Compound, Space group, Case, experimental value, Theory, Result
MoSi2-type Hf2Cu, No. 139, -, "a = 3.164, c = 11.153 Å (C11b)", DFT (PBEsol), lattice parameter a 3.135 Å; unit cell dimension c 11.00 Å; ρ_calc 12.92 g/cc; mean nearest-neighbour distance 2.803 Å; shortest nearest-neighbor distance 2.803 Å
orthorhombic magnesium germanium nitride, No. 33, "O_N (site 2 of 2), substitution level 1/16", -, DFT (LDA), lattice parameter a 5.491 Å; b 6.579 Å; unit cell dimension c 5.175 Å; average distance from the dopant site to its 4 nearest neighbors 2.003 Å; volumetric strain based on volume per atom 1.275 %
TaVC, No. 156, "N_C, substitution level 1/9", -, DFT (PBE), lattice parameter a 3.020 Å; unit cell dimension c 4.728 Å; average distance from the dopant site to its 6 nearest neighbors 2.110 Å; volumetric strain based on volume per atom -0.428 %
TiWCN, No. 156, -, -, DFT (LDA), lattice parameter a 2.869 Å; unit cell dimension c 5.513 Å; ρ_calc 10.89 g/cc; mean nearest-neighbour distance 2.144 Å; shortest nearest-neighbor distance 2.130 Å
TiMo6, No. 2, -, -, DFT (r2SCAN), lattice parameter a 2.751 Å; b 4.439 Å; unit cell dimension c 9.285 Å
ordered Hf0.75Ti0.25N, No. 221, -, -, DFT (PBE), lattice parameter a 4.480 Å
Ga2BAs3, No. 156, -, -, DFT (r2SCAN), lattice parameter a 3.811 Å; unit cell dimension c 9.414 Å
ordered Mg0.5Zn0.5O, No. 3, -, -, DFT (PBEsol), lattice parameter a 5.193 Å; b 6.000 Å; unit cell dimension c 5.202 Å; lattice angle β of the conventional cell 109.5 degrees
Ca2CuAl7, No. 35, -, -, DFT (PBEsol), lattice parameter a 5.866 Å; b 17.55 Å; unit cell dimension c 11.36 Å
ordered AlAs0.5P0.5, No. 156, -, -, DFT (LDA), lattice parameter a 3.920 Å; unit cell dimension c 19.20 Å
CsNaH2O2, Pm, -, -, DFT (PBE), lattice parameter a 4.674 Å; b 4.220 Å; unit cell dimension c 6.526 Å; ρ_calc 2.654 g/cc; mean nearest-neighbour distance 1.531 Å; average distance from Cs to its 15 nearest neighbors 3.325 Å
ordered Sn1.5Si1.5Ge2C, No. 25, "As_Ge (site 4 of 4), with 25% arsenic", -, DFT (r2SCAN), lattice parameter a 3.869 Å; b 3.846 Å; unit cell dimension c 16.30 Å; average distance from the dopant site to its 4 nearest neighbors 2.537 Å; volumetric strain based on volume per atom 0.861 %